Crystal & System & Functional & Remark & Result \\
\hline
6-layer stack of BN in Ab Ca Ab Ca Ab Bc stacking & registry given bottom first, anions in caps & rev-vdW-DF2 & not checked against measurements & vacuum-aligned VBM (upper-side vacuum) -5.805 eV; E$_{CBM}$ w.r.t. the vacuum above the top surface -1.580 eV \\
bilayer of H-MoSTe (Te-Mo-S from the bottom) on H-MoSTe (S-Mo-Te from the bottom) in AbA BcB stacking & registry given bottom first, anions in caps & rev-vdW-DF2 & not checked against measurements & vacuum-aligned VBM (upper-side vacuum) -6.115 eV; E$_{CBM}$ w.r.t. the vacuum above the top surface -5.189 eV \\
AbC BaC-stacked ZrSSe on ZrS$_2$, with ZrSSe ordered Se-Zr-S from the bottom & anion positions in capital letters, lowest plane first, strained to remove the lattice mismatch & optB86b-vdW & not checked against measurements & vacuum-aligned VBM (upper-side vacuum) -5.909 eV; E$_{CBM}$ w.r.t. the vacuum above the top surface -5.476 eV \\
single-layer α-In$_2$Se$_3$-structured Al$_2$S$_2$Se with atomic planes S/Al/S/Al/Se from the bottom up & relaxed from a polar start, tetrahedral metal below and octahedral metal above & r2SCAN+rVV10 & not checked against measurements & absolute Γ-point VBM position (referenced to the vacuum above) -6.615 eV; conduction band edge at M with respect to the vacuum level above the slab -5.120 eV \\
CuInP$_2$S$_6$-type monolayer of AgAlP$_2$S$_6$ & P↑, relaxed from a polar initial configuration & r²SCAN & not checked against measurements; it has no polar well & vacuum-aligned VBM (upper-side vacuum) -6.106 eV; E$_{CBM}$ w.r.t. the vacuum above the top surface -3.639 eV \\
ZrSSe(S-Zr-Se)/SnS$_2$ in AbC AbC stacking, ZrSSe on top and its atoms listed from the bottom & anion positions in capital letters, lowest plane first, strained to remove the lattice mismatch & rev-vdW-DF2 & not checked against measurements & vacuum-aligned VBM (upper-side vacuum) -5.977 eV; E$_{CBM}$ w.r.t. the vacuum above the top surface -5.549 eV \\
bilayer of BiTeCl (Te-Bi-Cl from the bottom) on BiTeCl (Cl-Bi-Te from the bottom) in AcB CbA stacking & registry given bottom first, anions in caps & LDA & not checked against measurements & vacuum-aligned VBM (upper-side vacuum) -6.436 eV; E$_{CBM}$ w.r.t. the vacuum above the top surface -5.177 eV \\
van der Waals heterostructure of monolayer ZrS$_2$ on polar monolayer In$_2$Te$_3$ (α-In$_2$Se$_3$ structure) & ZrS$_2$ (2×2) rotated 30° on the six-coordinate face of the polar monolayer (√3×√3), the latter strained to match and polarized away from the interface & rev-vdW-DF2 & not checked against measurements & vacuum-aligned VBM (upper-side vacuum) -5.712 eV; E$_{CBM}$ w.r.t. the vacuum above the top surface -5.531 eV \\